Calculated properties

r2SCAN+rVV10 predicts that a surface Zn atom (bonded to 4 O; 2.5 Å below the adsorbate-free surface's top heavy atom) beside the adsorbed product of the step O-AlMe2* + H2O → O-AlMe(OH)* + CH4 (earlier: AlMe3 monomer binds at O-H and loses Me as CH4) on amorphous InGaZnO<sub>4</sub> bearing 6.9 OH groups per square nanometer (adsorbed at an areal density of 0.86/nm²) (remark: one small patch, and a learned potential made the glass; the surface is metastable, as it has a lower form; the product may have lower forms) has a shortest Zn–O bond length of 1.88 angstrom and a max. Zn-O bond distance of 2.04 angstrom.